According to DFT (PBE), Ta2NbC3 in I4/mmm has a volume per atom of 11.2 Å³ per atom.
At the DFT (PBE) level, Fe7Co5NiPt in Amm2 shows a density of states within about 0.4 eV of the Fermi energy of 0.845 states/eV per atom, a spin polarization near the Fermi level of -61.47 % and a maximum spin magnetic moment on a single atom of 2.867 μB.
At the DFT (PBE) level, PdCo2Si6 in P-3m1 shows a density of states within about 0.2 eV of the Fermi energy of 0.261 states/eV per atom.
At the MS2 level, the (0001) surface of 4H-Ag in P63/mmc (4.7 Å film) (remark: doubtful: it includes the strain energy of another functional's geometry) shows an E_surf of 1.04 J/m². Experiment gives Ag (Fm-3m) a mean surface energy of 1.14 J/m².